First-principles data

compound; case; method; remark; quadrupole coupling C_Q of ¹⁷O [MHz]
low-density a-InGaZnO4 model with ρ = 4.75 g·cm⁻³; O atom (bonded to 1 In and 2 Ga at 1.86 to 2.12 Å), defect-free, quenched sample 6; HSE06 on r2SCAN geometries; "such values missed their lab check; a learned potential made the glass"; 5.24